Simulation summary

bare CoSi2(111), ending in a Si-Co-Si trilayer, surface Co atom (bonded to 7 Si, and to Zr of the adsorbate; 0.6 Å below the adsorbate-free surface's top heavy atom; one of 3 alike) beside reacted ZrCl4 (split into Cl3Zr (on Co and Si) and Cl (on Co and Si)), coverage 0.91 per nm² / r2SCAN ΔSCF on r2SCAN+rVV10 geometries (remark: its lab check passed, but had no case like this; other products may be lower) / Co 2p3/2 binding energy shift relative to the substrate peak: -0.13 eV / initial-state Co 2p3/2 chemical shift referenced to the substrate signal: 0.02 eV / final-state (screening) contribution to the Co 2p3/2 binding energy shift from the substrate line: -0.15 eV
clean Co(0001) surface, surface Co atom (bonded to H and 9 Co; level with the adsorbate-free surface's top heavy atom; one of 2 alike) beside reacted Si2H6 (split into H4Si2 (on Co) and 2 × H (on Co)), at a coverage of 1.19/nm² / RPBE ΔSCF on r2SCAN+rVV10 geometries (remark: its lab check passed, but had no case like this; other products may be lower; about the mean of a spin-split line) / Co 2p3/2 binding energy shift relative to the substrate peak: -0.15 eV